DFT results

compound, symmetry, case, functional, remark, result
CsO3, #14, "(010) surface plane, 9.0 Å film", DFT-LDA, doubtful: the cell's symmetry or starting geometry may have kept it from a lower structure, work function φ 3.92 eV
InGa7TeSe7, P3m1, "neutral Ga vacancy (site 2 of 7), 48-atom cell, from the pure elements", MACE-MPA-0+D3(BJ) (machine-learned potential), -, ΔE_f 2.08 eV
ScAgPtO4, #74, "neutral V_{O} (next to 1 Ag, 1 Pt and 2 Sc), 28-atom cell, from the pure elements", DFT (PBEsol), -, ΔE_f 2.53 eV
MgCdSn4O6, #8, "neutral V_{O} (next to 1 Cd, 1 Mg and 2 Sn), 36-atom cell", r2SCAN+D3(BJ), -, "avg. 1NN radial relaxation around the defect (+ outward, − inward) -0.015 Å; largest atomic shift in the host crystal 0.446 Å"
AlBiS2, #2, -, OFR2, -, density of states within about 0.4 eV of the Fermi energy 0.116 states/eV per atom
Pd4Pt4Si3Ge, #107, -, DFT (PBEsol), -, ΔH_f -0.63 eV/atom
Rb2Mg2BiAs, Imma, -, CAM-B3LYP, -, calculated band-gap energy 3.56 eV
NiZnGa, #131, "neutral Ni_{Ga}, 24-atom cell, from the pure elements", MACE-MPA-0 (machine-learned potential), -, ΔE_f 0.71 eV
MnRh4NiGa2, #123, -, r2SCAN meta-GGA, -, lattice parameter along the a axis 4.227 Å; cell parameter along the c axis 5.974 Å
TaW3S2Se6, #187, -, r2SCAN+D3(BJ), -, ΔH_f -0.76 eV/atom
Y3Te2S2, #12, "(001) surface plane, 14.4 Å film", r2SCAN+rVV10, -, surface energy γ 0.53 J/m^2
C11b MoGe2, -, "Ni_{Ge}, 1 in 18", r2SCAN meta-GGA, -, ΔE_sub 1.17 eV
Hf2Rh6C, #225, "(111) surface plane, 9.2 Å film", r2SCAN meta-GGA, -, calculated band-gap energy 0.00 eV
La3NiSn, P63/mmc, -, HSE06 hybrid DFT, -, density of states within about 0.2 eV of the Fermi energy 0.764 states/eV per atom
In5BAs6, Pm, -, MS2, doubtful: it includes the strain energy of another functional's geometry, ΔH_f -0.05 eV/atom
NiO2F, #20, "neutral V_{Ni}, 32-atom cell", DFT (PBEsol), doubtful, density of states within about 0.4 eV of the Fermi energy 0.487 states/eV per atom; electron spin polarization in an energy window around E_F -2.66 %; total spin magnetic moment of the cell 0.675 μB; maximum atom-resolved spin moment 0.683 μB